Task: estimate the r2SCAN meta-GGA result for Re on Zr's site in HfZrO4 (P-1) (an ordered alloy).
Answer: Bader charge of the Re atom in charge state -3 1.09 e, Bader charge of the Re atom in charge state -4 0.69 e and Bader charge of the Re atom in charge state -5 0.40 e